First-principles data

isolated Mo adatom at the A-type step (square microfacet) of Os(0001) by RPBE (remark: the same calculation in r2SCAN+rVV10 missed its lab check on metal adatoms) -> adsorption energy at the step's foot, from the free atom (negative if bound) -6.074 eV
single Ir adatom at an A step (with a square microfacet) of fcc Co(111) by r2SCAN+rVV10 (remark: this method missed its lab check on metal adatoms) -> adsorption energy at the step's foot, from the free atom (negative if bound) -6.870 eV
lone Hf adatom on stepped Al(111) at the B step (triangular microfacet) by r2SCAN+rVV10 (remark: this method missed its lab check on metal adatoms; the adatom is metastable, as it's lower once it enters or rearranges the surface) -> adsorption energy at the step's foot, from the free atom (negative if bound) -5.362 eV
lone Fe adatom on stepped Ti(0001) at the B step (triangular microfacet) by RPBE (remark: the same calculation in r2SCAN+rVV10 missed its lab check on metal adatoms; the adatom is metastable, as it's lower once it enters or rearranges the surface; functionals disagree on its spin) -> adsorption energy at the step's foot, from the free atom (negative if bound) -4.381 eV
lone Au adatom at a step of Rh(100) whose edge runs along a close-packed row by PBEsol (remark: the same calculation in r2SCAN+rVV10 missed its lab check on metal adatoms) -> adsorption energy at the step's foot, from the free atom (negative if bound) -4.146 eV